Computed values

Formula  Space group  Case  Method  Remark  Result
ordered MgSn<sub>0.5</sub>Ge<sub>0.5</sub>S<sub>3</sub>  R3  -  evGW@r2SCAN  -  calculated min. direct gap 2.731 eV
ordered Sc<sub>0.25</sub>In<sub>0.5</sub>Al<sub>0.25</sub>N  I-4  -  M06-HF  -  calculated min. direct gap 9.140 eV
ordered Cd<sub>0.75</sub>Zn<sub>0.25</sub>S<sub>0.5</sub>Te<sub>0.5</sub>  P3m1  at 6 GPa  PBEsol  doubtful: the gap is so narrow that the bands may be crossed or inverted  calculated min. direct gap 0.119 eV
SnSi<sub>5</sub>  C2/m  -  HSE06  -  calculated min. direct gap 0.908 eV; hole conductivity effective mass (directional harmonic mean) 0.195 m_e; Hill-averaged shear modulus G<sub>H</sub> 57.76 GPa; E<sub>Hill</sub> 141.4 GPa; Poisson's ratio (Hill) 0.224; calculated Vickers hardness (empirical relation) 8.722 GPa
MgZn2S3  P3m1  at 1 GPa  HSE06  -  calculated min. direct gap 3.626 eV
ordered In<sub>0.25</sub>Al<sub>0.75</sub>As  P-43m  -1.6% uniaxial strain along [001]  HSE06  -  calculated min. direct gap 2.098 eV
Na<sub>3</sub>AgBr<sub>3</sub>I  Cm  -  HSE06  -  calculated min. direct gap 4.112 eV
Rb<sub>2</sub>TeS<sub>2</sub>  Cmc2<sub>1</sub>  +2% biaxial strain in the (001) plane  B3PW91  -  calculated min. direct gap 2.360 eV